Simulation summary

When GaN(10-10) with one OH on each top Ga and one H on each top N, after 1.0 OH per nm² are replaced by Br (0.99 nm² surface cell) is calculated with r2SCAN+rVV10, the mean net atomic charge (Bader) of added Br with 1 Ga neighbors is -0.57 e and the average Br–Ga bond length of added Br bonded to 1 Ga is 2.344 Å.